First-principles data

Cu1 P1 Si1 Zr1(1 0 0) surface (#129), 7.1-Å-thick slab by LDA (remark: doubtful: it includes the strain energy of another functional's geometry) => surface energy γ 2.24 J m⁻²
argutite (germanium dioxide), (1 1 0) slab, 9.5-Å-thick slab by PBEsol (remark: doubtful: it includes the strain energy of another functional's geometry) => surface energy γ 1.22 J m⁻²
PdSe2 (Pa-3), (100) surface, 12.6 Å film by PW91 (remark: doubtful: it includes the strain energy of another functional's geometry) => surface energy γ 0.08 J m⁻²
GaAlNAs (P3m1), (11-20) surface, 7.2 Å film by PET-OMAD-S (machine-learned potential) => surface energy γ 0.19 J m⁻²
Fe2SbAsS2 (Pc), (010) surface, 5.8 Å film by PBE (remark: doubtful) => surface energy γ 0.92 J m⁻²
Ti2NO (R-3m), (11-20) surface, 7.5 Å film by SevenNet-l3i5 (machine-learned potential) => surface energy γ 1.90 J m⁻²
Ti2PtAu (P4/mmm), (110) surface, 4.0 Å film by PBEsol => surface energy γ 1.99 J m⁻²
Sn3 Te2(0 1 0) surface (#11), 4.0-Å-thick slab by PBE => surface energy γ 0.14 J m⁻²
α-gallium(0 1 0) surface, 3.8-Å-thick slab by PBEsol => surface energy γ 0.72 J m⁻²; vs experiment: Ga (Cmce): mean surface energy = 0.77 J/m² (293 K)
ordered Ga0.75Al0.25N(0 1 0) surface (#8), 4.8-Å-thick slab by r²SCAN (remark: doubtful: it includes the strain energy of another functional's geometry) => surface energy γ 2.22 J m⁻²
La2SO6 (C2/c), (001) surface, 15.9 Å film by MACE-MPA-0 (machine-learned potential) => surface energy γ 0.89 J m⁻²
Pb3Se2Te (P21/m), (010) surface, 4.4 Å film by PBE (remark: doubtful: it includes the strain energy of another functional's geometry) => surface energy γ 0.24 J m⁻²
Cu2 Pd5(1 0 0) surface (#12), 16.4-Å-thick slab by MEAM (force field) => surface energy γ 1.34 J m⁻²
FeSe (P63/mmc), (10-10) surface, 12.9 Å film by LDA (remark: doubtful: it includes the strain energy of another functional's geometry) => surface energy γ 1.21 J m⁻²
Ge2 O6 Sn1(0 0 1) surface (#15), 10.6-Å-thick slab by PBEsol => surface energy γ 1.36 J m⁻²
Ba1 Co1 Ge2 Mn1(0 1 0) surface (#43), 8.0-Å-thick slab by SevenNet-0 (machine-learned potential) => surface energy γ 0.84 J m⁻²